Calculated properties

YAG garnet, Cr_{Y}
functional: DD-RSH-CAM
distance between Cr and its nearest neighbor O in the -1 charge state: 2.20 angstrom
magnitude of the Cr displacement from its lattice site for defect charge -1: 0.01 angstrom
distance between Cr and its nearest neighbor O in the -2 charge state: 2.40 angstrom
magnitude of the Cr displacement from its lattice site for defect charge -2: 0.02 angstrom
distance between Cr and its nearest neighbor O in the -3 charge state: 2.35 angstrom
magnitude of the Cr displacement from its lattice site for defect charge -3: 0.11 angstrom